CuBi2ReO6 (C2/m) by HSE06 → average volume per atom 13.6 Å3/atom
Ta2VC2 (#166) by rev-vdW-DF2 → average volume per atom 11.9 Å3/atom
BaCuSi2P3 (#11) by HSE06 → calculated direct band gap 1.826 eV
Ti2Nb2CN3 (#38) by PBEsol (remark: without LO-TO splitting) → highest phonon wavenumber at q = 0 (without LO–TO splitting) 621 cm^-1